m-zirconium(IV) oxide, Cl–F defect pair (Cl_O–Fᵢ), charge -1, spin 1/2, on the O site with 3 Zr at a mean 2.09 Å, about C1 symmetry, nucleus: Zr with 7 O at 2.06 to 2.28 Å, 3.16 Å from the atom with the most spin / DD-PBE0 on HSE06 geometries (remark: not checked against measurements) / e²qQ/h (⁹¹Zr): -9.99 MHz